Simulation summary

Crystal & Symmetry & Case & Functional & Remark & Result \\
\hline
gas-phase dissociative ionization e⁻ + Hf(SiMe3)(OMe)3 → Hf(SiMe3)(OMe)2 + OCH3⁺ (rearranged) + 2 e⁻ & - & - & ωB97M-V//ωB97X-D3(BJ) & not checked against measurements & 0 K thermochemical threshold energy 12.65 eV \\
gaseous MoCl5(NHMe2) & - & name: pentachloro(dimethylamine)molybdenum & binary-encounter-Bethe (BEB) theory on Hartree-Fock orbitals with an ωB97M-V threshold & not checked against measurements; its ionization threshold is unsure; Hartree-Fock's electronic state may differ from DFT's & Maxwell-averaged electron ionisation rate coefficient ⟨σv⟩ at T_e = 2 eV 4.2e-16 m³/s; Maxwell-averaged electron ionisation rate coefficient ⟨σv⟩ at T_e = 3 eV 4e-15 m³/s; Maxwell-averaged electron ionisation rate coefficient ⟨σv⟩ at T_e = 5 eV 3e-14 m³/s; Maxwell-averaged electron ionisation rate coefficient ⟨σv⟩ at T_e = 10 eV 1.7e-13 m³/s \\
4H-SiC & - & vacancy–hydrogen complex (Vac_C–Hᵢ), 4H polytype, charge 0, spin 1/2, on the quasi-cubic site of C, about Cs symmetry, nucleus: H with 2 Si at 1.56 to 1.75 Å, part of the defect, 1.75 Å from the atom with the most spin & HSE06 hybrid DFT & - & weakest principal component of the ¹H hyperfine interaction -20.0 MHz; ¹H A-tensor principal component of second-largest magnitude -82.4 MHz; strongest principal component of the ¹H hyperfine interaction -83.5 MHz \\
amorphous Si3N4 with 4.3 NH2 and 4.3 NH per nm² & - & reaction N-[C4H8O]* + Ru(EtCp)2 → N-Ru(EtCp)* + [C4H8O]EtCp* (Ru(EtCp)2 = bis(ethylcyclopentadienyl)ruthenium) at a full inhibitor layer of butanal (bound by butanal → C4H8O*; 0.9 per nm²), 1.16 nm² cell & optB88-vdW//r²SCAN+rVV10 & not checked against measurements; a structure isn't fully relaxed; from a constrained structure, not a true saddle; its edge-sharing tetrahedra may be unusually reactive; one patch of a glass that a learned potential made; the slab has a lower form & transition-state energy relative to the separated reactants 4.34 eV; barrier height measured from the adsorbed state 5.63 eV \\
Si(100)-(2×1) with two H per dimer, one on each dimer atom & - & tricarbonyl(trimethylenemethane)ruthenium adsorbed on a full inhibitor layer of butylphosphonic acid (bound by BuPO3H2 + H* → PC4H10O3* + H2; 5.1 per nm²), less one molecule per cell,, at a gas pressure of 10 Pa, in a 1.18 nm² simulation cell & transition-state theory on optB88-vdW//r²SCAN+rVV10 & not checked against measurements; with estimated vibrations & base-10 logarithm of the equilibrium fractional coverage of the intact adsorbate at 250 °C, without reactions -6.9 \\
a Ga dangling bond (backed by two As and one O) near the interface of Al2O3 on Ga-terminated GaAs(001) & - & 0.7 Å into the GaAs from interface 1, the upper cation-terminated (001) face of GaAs against Al2O3 & HISS & one site in one model; shallow levels aren't counted & stable charge state at the VBM of GaAs 1 e; thermodynamically stable charge state at E_F = E_CBM in GaAs -1 e \\
a-In–Ga–Zn–O with cation ratio In:Ga:Zn = 1:1:2 & - & O atom (bonded to 2 In and 1 Zn; 2.64 Å from the defect) at an O vacancy (charge +2; the missing O was bonded to 2 In and 1 Ga; nearest metals In at 2.2 Å, Ga at 2.5 Å, In at 2.5 Å, Zn at 3.4 Å and In at 3.9 Å) & r2SCAN meta-GGA & such values missed their lab check; a learned potential made the glass; includes a lasting rearrangement of the glass & C_Q(¹⁷O) 5.02 MHz; η (EFG) 0.51 \\
loss of CO from FeCl(CO)₄ to give FeCl(CO)₃ in the gas phase & - & - & B2GP-PLYP-D3(BJ)//ωB97X-D3(BJ) & not checked against measurements; a ground state's spin is unsure & BDE at 0 K 1.25 eV \\
pristine (0001) facet of Ru & - & ordered monolayer of the thiol C11H24OS (R-SH → RS* + ½ H2, R = 11-hydroxyundecyl), Γ = 5.29 molecules nm⁻², 1/cell & BEEF-vdW on rev-vdW-DF2 geometries & not checked against measurements & reaction energy per molecule relative to the uncoated surface and gas-phase molecules (negative = favorable) -2.60 eV; substrate work function before coating 5.23 eV \\
gas-phase reaction Ti(MeCp)(OiPr)3 → Ti(MeCp)(OiPr)2 + OiPr & - & - & a collision-limit estimate on ωB97M-V//PBE0-D3(BJ) & not checked against measurements & log10 of an upper bound on the high-pressure rate constant in s⁻¹ at 200 °C -18.5; log10 of an upper bound on the high-pressure rate constant in s⁻¹ at 300 °C -11.7; log10 of an upper bound on the high-pressure rate constant in s⁻¹ at 400 °C -6.9 \\
2H-WSe₂ & P6₃/mmc & platinum-for-tungsten substitution (PtW) & r²SCAN+rVV10 & - & QTAIM charge of the Pt atom with the defect in the +1 charge state -0.08 e; QTAIM charge of the Pt atom with the defect in the -1 charge state -0.08 e; QTAIM charge of the Pt atom with the defect in the -2 charge state -0.08 e \\
Sr–Lu pair (neutral atoms, isolated) & - & unrestricted formalism, lowest electronic state obtained & scalar-relativistic r²SCAN & - & 2M_S at R = 0.35 Å 1; 2M_S at R = 0.4 Å 1; 2M_S at R = 0.45 Å 3; 2M_S at R = 0.5 Å 3; 2M_S at R = 0.6 Å 3; 2M_S at R = 0.7 Å 3 \\
the gas-phase reaction Zr(NMe2)(OMe)3 → ZrH(OMe)3 + MeN=CH2 & - & - & CCSD(T)//PBE0-D3(BJ) & not checked against measurements; the saddle lies below the separated products & single-step barrier height in enthalpy at 298 K 169.6 kJ mol⁻¹ \\
a-SiCN:H with 21 at.% H (modeled as Si₄₆N₃₂C₂₆H₂₈) & - & one CH4 molecule, transition state at the bottleneck of one cell, ring of 8 Si, 4 C and 4 N atoms, centered 1.51 Å from the nearest atom of the unperturbed glass, shortest contact H–H 1.81 Å & r²SCAN+rVV10 & the glass is a bond-switching model; for the intact gas, which may also react with the glass & 13th highest guest harmonic frequency in the frozen-host approximation 270 1/cm; 14th highest guest harmonic frequency in the frozen-host approximation 180 1/cm \\
amorphous In-Ga-Zn oxide (In:Ga:Zn = 2:1:3) & - & In atom (bonded to 5 O; to 6 O without the defect; 2.45 Å from the defect) at an O vacancy (charge 0; the missing O was bonded to 2 In, 1 Ga and 1 Zn; nearest metals Ga at 1.7 Å, In at 2.1 Å, In at 2.4 Å, Zn at 2.7 Å and Zn at 2.9 Å) & r2SCAN meta-GGA & not checked against measurements; a learned potential made the glass; it may ionize in a larger cell; with the core hole its sign may differ & initial-state contribution to the In 1s binding energy shift from the average over In atoms in the defect-free film 0.37 eV; initial-state ΔBE(In 1s) vs. the same atom without the defect 0.36 eV \\
OH-terminated amorphous HfO₂ (6.7 OH nm⁻²) & - & reaction O-H* + Ru(EtCp)2 → O-Ru(EtCp)* + EtCpH (Ru(EtCp)2 = bis(ethylcyclopentadienyl)ruthenium) at a full inhibitor layer of acetylacetone (enol) (bound by Hacac + OH* → C5H7O2* + H2O; 3.3 per nm²), less one molecule per cell,, in-plane cell area 1.19 nm² & rev-vdW-DF2//r²SCAN+rVV10 & not checked against measurements; one patch of a glass that a learned potential made & energy of the adsorbed products relative to the separated reactants 1.89 eV \\
Mn–Tc pair (neutral atoms, isolated) & - & lowest state found, repulsive part of V(R), classical collision of moving Mn with stationary Tc, lab-frame projectile energy & scalar-relativistic r²SCAN & not checked against measurements & nuclear stopping cross-section S_n(E) at E = 156 eV 254 eV Å²; nuclear stopping cross-section S_n(E) at E = 468 eV 501 eV Å²; nuclear stopping cross-section S_n(E) at E = 1561 eV 970 eV Å²; nuclear stopping cross-section S_n(E) at E = 4683 eV 1530 eV Å² \\
8-formula-unit anatase TiO₂ cell containing 1 substitutional Ga_Ti and 1 interstitial Li_i & - & lowest-energy configuration found, zero stress, space group P222 & r²SCAN+rVV10 & not checked against measurements & lattice constant along the shortest axis 3.801 Å; intermediate lattice parameter 3.801 Å; length of the longest unit-cell vector 9.477 Å; formula-unit volume 34.23 Å3; maximum atomic displacement from ideal positions 0.06 Å \\
polar o-Hf₀.₂₅Zr₀.₇₅O₂ with 3.12% of the cations replaced by Ce & - & zero external stress, one special quasi-random Zr₂₄Hf₇CeO₆₄ cell, domain-wall-free switching with interchange of the spacer and polar layers & r2SCAN meta-GGA & not checked against measurements & energy of the polarization-reversed state with respect to the starting state, for a fixed dopant arrangement -1.0 meV per formula unit; half of the polarisation reversal 2P_s along the c-axis 50.6 μC/cm2 \\
gas-phase reaction MgEt2 → MgHEt + C2H4 & - & - & r²SCAN-D4//PBE0-D3(BJ) & not checked against measurements & heat of reaction at 298 K (ΔH, negative if exothermic) 99.9 kJ mol⁻¹ \\
Ti–Au pair (neutral atoms, isolated) & - & lowest electronic state found, relative to the separated-atom limit & scalar-relativistic PBE0 & not checked against measurements & V(r = 1.3 Å) 39.14 eV; V(r = 1.4 Å) 24.71 eV; V(r = 1.5 Å) 15.29 eV; V(r = 1.6 Å) 9.125 eV; V(r = 1.8 Å) 2.400 eV; V(r = 2 Å) -0.761 eV \\
substitutional N at the O site in amorphous InGaZnO₄ & - & O site with Ga–O = 2.02 Å and In–O = 2.11, 2.16, 2.29 Å before defect formation & r2SCAN meta-GGA & a learned potential made the glass; not checked against measurements, and a related check on crystals missed; a single hole may be bound too weakly; one site in one model & (1-/0) CTL below the CBM 0.85 eV; (1-/0) CTL above the VBM 0.69 eV \\
gas-phase reaction AlCl2F → AlClF + Cl & - & - & RPBE//PBE0-D3(BJ) & not checked against measurements & ΔH_rxn at 298 K 442.5 kJ mol⁻¹ \\
Pt(111)/a-Al₂O₃/Pt(111) & - & Al atom (bonded to 4 O at 1.74 to 1.79 Å; 2.9 Å into the amorphous Al2O3 from the electrode's outer plane) in a stack & r²SCAN ΔSCF & atoms' shifts narrowly missed their lab check; one small model of the interface; the oxide's binding energies are probably too high & binding energy of the aluminum 2p core level from the Fermi energy, calibrated using one experimental line 73.58 eV \\